Simulation summary

formula & symmetry & system & theory & remark & result \\
\hline
In$_3$AsS$_3$ & Cm & at 600 kelvin & r²SCAN+rVV10 & - & wavenumber below which modes carry 50% of the heat in a polycrystal with 100 nm grains 39 1/cm; wavenumber below which modes carry 90% of the heat in a polycrystal with 100 nm grains 93 1/cm \\
NiScTeO$_6$ & P4$_2$nm & - & r²SCAN+U & - & phonon contribution to the Helmholtz free energy (T = 50 K) 72 meV/atom; phonon contribution to the Helmholtz free energy (T = 100 K) 71 meV/atom; phonon contribution to the Helmholtz free energy (T = 200 K) 64 meV/atom; phonon contribution to the Helmholtz free energy (T = 298 K) 50 meV/atom; phonon contribution to the Helmholtz free energy (T = 600 K) -27 meV/atom; phonon contribution to the Helmholtz free energy (T = 1000 K) -185 meV/atom \\
AgMg$_2$InTe$_4$ & I$\bar{4}$2m & - & HSE06 + spin-orbit coupling & - & intrinsic carrier concentration at 900 K 3.9e+14 cm⁻³ \\
AlB2-type yttrium diboride & - & - & r²SCAN & - & ΔE$_f$ -0.63 eV/atom \\
BaBiAlO4 & P21/m & - & r²SCAN & - & ω$_{LO}$,max 827 1/cm \\
InGaSnF$_6$ & P3m1 & - & r²SCAN+rVV10 & has imaginary modes; without LO-TO splitting & highest-frequency Γ mode without LO–TO splitting 535 1/cm \\
CsVOF$_3$ & Pbam & - & r²SCAN+U & - & highest lattice vibrational frequency 1041 1/cm; frequency of the uppermost LO branch as q → 0 1041 1/cm; average phonon frequency 280 1/cm; first-moment Debye temperature 537 K; largest phonon band gap 382 1/cm; ZPE 52.0 meV/atom \\
ZnScRhO4 & Imma & - & r²SCAN & without LO-TO splitting & highest-frequency Γ mode without LO–TO splitting 648 1/cm \\